First-principles data

Crystal & Space group & Case & measured & Method & Remark & Surface energy per unit area [J/m2] \\
\hline
monoclinic Mg1 O6 V2(010) & C2/m & 5.2 Å film & - & DFT (PBEsol) & - & 0.4 \\
orthorhombic Mo1 Si6 W2(001) & C222 & 6.6 Å film & - & vdW-DF & doubtful: it includes the strain energy of another functional's geometry & 1.9 \\
tetragonal Nb1 Ru2 Ti1(110) & P4/mmm & 8.6 Å film & - & DFT-LDA & doubtful: it includes the strain energy of another functional's geometry & 2.7 \\
TaN & P-62m & (10-10) surface, 12.0 Å film & - & DFT (PBEsol) & - & 3.0 \\
orthorhombic Ge1 Pt2 Si1(100) & Pmn2$_1$ & 5.4 Å film & - & SevenNet-l3i5 (machine-learned potential) & - & 1.1 \\
monoclinic Mg2 Zn1(001) & C2/c & 5.0 Å film & - & DFT (PBE) & - & 0.6 \\
LaCuNCl & R3m & (11-20) surface, 8.0 Å film & - & PW91 & - & 0.6 \\
antifluorite Li$_2$Te(111) & Fm$\bar{3}$m & 11.3 Å film & - & r2SCAN+D3(BJ) & doubtful: it includes the strain energy of another functional's geometry & 0.4 \\
monoclinic Al1 B1 N2(010) & Cm & 6.7 Å film & - & PET-MAD-S 1.6 (machine-learned potential) & - & 2.2 \\
rhombohedral Ni1 Pt1(10$\bar{1}$0) & R$\bar{3}$m & 6.2 Å film & - & DFT (PBEsol) & - & 2.3 \\
tetragonal La1 Ni2 Si2(100) & I4/mmm & 8.2 Å film & - & SevenNet-0 (machine-learned potential) & - & 1.1 \\
stishovite (SiO$_2$) & P4$_2$/mnm & (100) surface plane, 10.5 Å film & SiO2 (amorphous, fused silica): mean surface energy 0.3 J/m² (approximate, solid-vapour) & LAK & doubtful: it includes the strain energy of another functional's geometry & 1.3 \\